First-principles data

Formula, Space group, Functional, Result
Al2In5N7, "R-3m, No. 166", PET-MAD-S 1.6 (machine-learned potential), arithmetic mean of the Voigt and Reuss shear moduli 110.9 GPa; modulus of elasticity (Hill average) 281.6 GPa; elastic stiffness constant C11 368.6 GPa; elastic stiffness constant C12 149.5 GPa; elastic stiffness constant C13 92.44 GPa; elastic stiffness constant C33 431.1 GPa
AsBeNa, "P6_3/mmc, No. 194", GGA-PBE, arithmetic mean of the Voigt and Reuss shear moduli 32.94 GPa; modulus of elasticity (Hill average) 79.31 GPa; elastic stiffness constant C11 151.8 GPa; elastic stiffness constant C12 33.89 GPa; elastic stiffness constant C13 8.87 GPa
Ge5Si4Sn, "R3m, No. 160", PET-OMat-S (machine-learned potential), arithmetic mean of the Voigt and Reuss shear moduli 43.56 GPa; modulus of elasticity (Hill average) 106.5 GPa; elastic stiffness constant C11 126.4 GPa; elastic stiffness constant C12 33.18 GPa; elastic stiffness constant C13 28.88 GPa; elastic stiffness constant C33 141.7 GPa
AlBi3In2, "P3m1, No. 156", GGA-PBE, arithmetic mean of the Voigt and Reuss shear moduli 15.54 GPa; modulus of elasticity (Hill average) 40.40 GPa; elastic stiffness constant C11 56.51 GPa; elastic stiffness constant C12 24.03 GPa; elastic stiffness constant C13 20.14 GPa; elastic stiffness constant C33 61.38 GPa